When trigonal magnesium orthotitanate (Mg2TiO4) in P-3m1 is calculated with PBEsol+U, the calculated minimum vertical band gap is 4.390 eV.

When InSe in C2/m (+0.75% biaxial strain in the (100) plane) is calculated with rVV10 (remark: doubtful: it relaxed to a cell whose proportions differ from the given one's by over 8%), the calculated minimum vertical band gap is 0.928 eV. In the lab, unstrained InSe (layered) shows a smallest direct gap of 1.42 eV (optical).

When CuAu-ordered GaAlN2 (at a pressure of 16 GPa) is calculated with HSE06@PBE, the calculated minimum vertical band gap is 4.803 eV.

When tetragonal Ba2HfO4 in I4/mmm (at the lattice parameters of Ba2GeO4) is calculated with DFT-LDA, the calculated minimum vertical band gap is 3.332 eV.